LAK on r2SCAN geometries gives an O atom (bonded to 4 In; 2.82 Å from the defect) at an O vacancy holding one H (charge -1; as H on metal; the missing O was bonded to 3 In; nearest metals In at 1.7 Å, In at 1.9 Å, In at 2.2 Å, In at 3.3 Å and In at 3.7 Å) in amorphous In-Zn-O with In:Zn = 2:1 (remark: such values missed their lab check; a learned potential made the glass; it may ionize in a larger cell; metals trap two of the electrons, and in HSE06 such forms are almost never as stable as charge +1) a ¹⁷O quadrupole coupling C_Q (eQV_zz/h) of 2.64 MHz. BEEF-vdW on rescaled rev-vdW-DF2 geometries predicts that Ni in place of one Ti atom 1.3 Å below the Si-terminated C49-TiSi2(021) surface (axes a < c < b, Ni relaxes off the site) (remark: the same calculation in rev-vdW-DF2 missed its lab check on pure metals; the real surface would probably be partly covered by its own adatoms) has a substitutional incorporation energy of Ni from its ferromagnetic elemental solid, with the displaced Ti placed in solid Ti of 1.84 eV and a segregation energy E_seg with respect to the same type of site at a depth of 4.5 Å (negative if this site is favoured) of -0.66 eV. r2SCAN+rVV10 predicts that La,V co-doped antipolar orthorhombic Pbca HfO₂ with 6.25% La and 6.25% V on the cation sites (zero external stress, random alloy modelled by one Hf₂₈La₂V₂O₆₄ SQS) has a V/N_cation of 33.29 Å^3. r2SCAN on r2SCAN+rVV10 geometries predicts that the reaction Si-Si + HCl → Si-Cl + H-Si of one molecule with one Si-Si bond in glassy SiO_x at x = 1.5 (Si₄₄O₆₆ structural model) (attack at Si bearing 3 O and 1 Si, leaving Si bearing 2 O and 2 Si at 108°, 108° and 115° to the reacting bond, one 2.38 Å bond chosen for low transition-state energy) (remark: barely checked against measurements; the glass is a bond-switching model; other bonds change too; probably about 0.2 eV too low, to judge by coupled cluster on molecules; the highest of 2 saddles) has a ΔE‡ (relative to the separated gas molecule and glass) of 1.02 eV and a ΔE‡ relative to the molecule's lowest minimum beside the bond of 1.16 eV.